Simulation summary

W-doped InGaZnO4 (R3m, 11.1% of Zn sites substituted, 1.4×10²¹ cm⁻³) (gallium and zinc occupying different crystal layers, neutral dopant superlattice, r2SCAN cell parameters of the undoped host, site symmetry m (Cs), SOC excluded) was studied in LAK on r²SCAN geometries (remark: not checked against measurements), where its mean energy of the minority-spin W d level in the conduction band (above the valence band edge) equals 5.18 eV, its bottom of the minority-spin W d level in the conduction band (above the valence band edge) equals 4.89 eV, its top of the minority-spin W d level in the conduction band (above the valence band edge) equals 5.53 eV, its electron filling of the minority-spin tungsten d level within the conduction band equals 0.0 % and its share on W of the minority-spin W d level in the conduction band equals 57 %.